Formula  Space group  System  Method  Remark  Total magnetic moment change ΔM [Bohr magnetons]
MgGa2SiN4  I-42m  neutral Ga vacancy, Ga-rich  DFT (r2SCAN)  -  3
MoTa₁₂O₃₃  C2, #5  neutral molybdenum-site vacancy, Mo-rich conditions  DFT (r2SCAN)  -  0.0
Cs₂SiP₂  Ibam, #72  neutral silicon-site vacancy, Si-rich conditions  r²SCAN+rVV10  ends as P on Si's site beside a vacancy of P  0.0
zinc diazide  P2₁/c, #14  neutral zinc-site vacancy, Zn-rich conditions  r²SCAN+rVV10  -  0.0
ZrSr₆O₈  Fm3̄m, #225  neutral zirconium-site vacancy, Zr-rich conditions  DFT (r2SCAN)  -  0.0
beta-chromic phosphate  -  neutral oxygen-site vacancy, 8f site at (0, 0.25, 0.04), O-rich conditions  r²SCAN+U  -  0.0
rutile NiF2  P42/mnm  neutral F vacancy, F-rich  r²SCAN+U  -  1
Ni₄MgO₈  R3̄m, #166  neutral magnesium-site vacancy, Mg-rich conditions  r²SCAN+U  -  0.0
MoAlO₃  P2₁/m, #11  neutral aluminum-site vacancy, Al-rich conditions  r²SCAN+U  -  1
CaGe2O5  Pbam  neutral Ge vacancy, site 4h at 0.11 0.65 0.5, Ge-rich  DFT (r2SCAN)  -  0.0
WInO₄  Cmmm, #65  neutral oxygen-site vacancy, 4i, frac. coords. 0 0.32 0, μ_O at the O-rich limit  r²SCAN+U  -  0.0
Sr-åkermanite (distrontium magnesium disilicate)  -  neutral magnesium-site vacancy, Mg-rich conditions  DFT (r2SCAN)  -  0.0